* cleavage of Al(CH₃)₃F* into Al(CH₃)₃* + F* on a D0₂₃ ZrAl₃(110) slab terminated by Al: rev-vdW-DF2 Al–F distance in the transition state, breaking bond 2.09 Å, transition-state imaginary-mode wavenumber with immobile slab atoms, sign dropped 43 cm-1, net atomic Bader charges summed over the adsorbate in the transition state -1.18 e, ZPE difference between transition state and initial state -0.02 eV